tetragonal barium ruthenium nitride (Ba2RuN2) (I4/mmm), neutral N vacancy (V_N), 25-atom cell | r²SCAN | computed gap between filled and empty levels: 0.000 eV
orthorhombic lanthanum bismuth oxide (La3BiO7) (Cmcm), Ca substitutional on La (Ca_La) (7-fold site), 1 in 12 | GGA-PBEsol | computed gap between filled and empty levels: 0.000 eV
cubic InN, Ag substitutional on In (Ag_In), 1 in 16 | HSE (remark: doubtful: the k-mesh, or the interpolation on it, may be too coarse) | computed gap between filled and empty levels: 0.000 eV
CsRb2YI6 (R3), Te substituting for I (site 1 of 2), 1 in 18 | RS-DDH | computed gap between filled and empty levels: 2.919 eV | net spin moment of the cell: 1 μB | largest spin moment on one atom: 0.603 μB
orthorhombic Ag3PSe4 (Pmn21), Fe substitutional on Ag (Fe_Ag) (site 2 of 2), 1 in 12 | RS-DDH | computed gap between filled and empty levels: 0.562 eV | net spin moment of the cell: 3 μB | largest spin moment on one atom: 3.036 μB
tetragonal SiO2 (I-42d), Pt substitutional on Si (Pt_Si), 1 in 16 | HSE | computed gap between filled and empty levels: 2.233 eV | net spin moment of the cell: 2 μB | largest spin moment on one atom: 0.851 μB
Zr3RuZn2 (P-3m1), neutral B interstitial, 36-atom cell | GGA-PBEsol | computed gap between filled and empty levels: 0.000 eV
monoclinic SnGe2Si9 (Cm), Ga substitutional on Sn (Ga_Sn), 1 in 4 | HSE | computed gap between filled and empty levels: 0.000 eV
triclinic indium gallium arsenide (In5Ga2As7) (P1), Te substitutional on As (Te_As) (site 7 of 7), 1 in 14 | r²SCAN | computed gap between filled and empty levels: 0.000 eV
ramsdellite TiO2, Au substitutional on Ti (Au_Ti), 1 in 8 | GGA-PBEsol | computed gap between filled and empty levels: 0.120 eV
In4N2PAs (Pmm2) | GGA-PBEsol | computed gap between filled and empty levels: 0.000 eV
2H-WS2, Al substitutional on W (Al_W), 25% Al | mTASK | computed gap between filled and empty levels: 0.000 eV
hexagonal Ti3Al intermetallic (P63/mmc), Sb substitutional on Ti (Sb_Ti), 1 in 18 | HSE | computed gap between filled and empty levels: 0.000 eV
monoclinic Ge7SSe2Te4 (Cm), neutral Ge on the Te site (Ge_Te) (site 4 of 4), 42-atom cell | HSE (remark: doubtful: the k-points may have missed a band edge, or a crossing of bands) | computed gap between filled and empty levels: 0.199 eV
GeTe2 (I-4), Ga substituting for Ge, 1 in 10 | HSE | computed gap between filled and empty levels: 0.000 eV
Sn7SiGe8 (P1), neutral F interstitial, 32-atom cell | HSE | computed gap between filled and empty levels: 0.000 eV
rhombohedral ordered W0.5Mo0.5S0.5Se1.5 (R3m), F substitutional on S (F_S), 1 in 4 | r²SCAN+D3(BJ) | computed gap between filled and empty levels: 0.000 eV
orthorhombic scandium silver cobalt fluoride (ScAg2CoF7) (Imma), Cl substitutional on F (Cl_F) (next to 1 Sc), 1 in 28 | r²SCANh (remark: not the ground state; doubtful) | computed gap between filled and empty levels: 2.412 eV
monoclinic ordered In0.875Al0.125P0.5As0.5 (Pm), neutral Al on the P site (Al_P) (site 3 of 4), 32-atom cell | HSE | computed gap between filled and empty levels: 0.000 eV
rhombohedral GeAs2Te4 (R-3m), Sc substitutional on Te (Sc_Te) (3-fold site), 1 in 16 | HSE | computed gap between filled and empty levels: 0.000 eV
In2GaSb3 (P21), neutral In vacancy (site 2 of 2), 24-atom cell | r²SCAN | computed gap between filled and empty levels: 0.000 eV
tetragonal Rb2PoCl6 (I4/m), vanadium substitutional on Po, 1 in 4 | HSE | computed gap between filled and empty levels: 2.118 eV | net spin moment of the cell: 1 μB | largest spin moment on one atom: 1.030 μB
monoclinic Ge7S2SeTe4 (Cm) | r²SCAN | computed gap between filled and empty levels: 0.159 eV
monoclinic cadmium tin oxide (CdSn3O4) (P21/m), neutral Sn on the Cd site (Sn_Cd), 32-atom cell | r²SCAN | computed gap between filled and empty levels: 0.161 eV
orthorhombic MoPO4 (Cmcm), vanadium substitutional on Mo, 1 in 8 | GGA-PBEsol (remark: not the ground state) | computed gap between filled and empty levels: 0.000 eV
MgTa2O6 (P42/mnm), Ge substituting for Mg, 1 in 4 | r²SCAN+rVV10 | computed gap between filled and empty levels: 1.191 eV
SnGe6Si (I-4), Ga substituting for Ge (site 3 of 3), 1 in 24 | GGA-PBEsol | computed gap between filled and empty levels: 0.000 eV
trigonal Pb3Sn3S4Se2 (P3m1), neutral Pb vacancy (V_Pb) (site 1 of 3), 36-atom cell | LDA | computed gap between filled and empty levels: 0.000 eV
trigonal ordered Cd0.5Hg0.5S0.25Te0.75 (P3m1) | LDA | computed gap between filled and empty levels: 0.000 eV
In4GaBAs6 (P1), neutral Ga-on-In antisite (site 4 of 4), 36-atom cell | optB88-vdW (remark: doubtful: the k-points may have missed a band edge, or a crossing of bands) | computed gap between filled and empty levels: 0.076 eV
triclinic Na2SVO4F3 (P-1), neutral vanadium on the S site, 44-atom cell | CAM-B3LYP | computed gap between filled and empty levels: 4.672 eV | net spin moment of the cell: 7 μB | largest spin moment on one atom: 1.627 μB
trigonal ordered In0.25Ga0.75As0.625Sb0.375 (P3m1), Sn substitutional on Sb (Sn_Sb) (next to 1 Ga and 3 In), 1 in 9 | vdW-DF-C09 | computed gap between filled and empty levels: 0.000 eV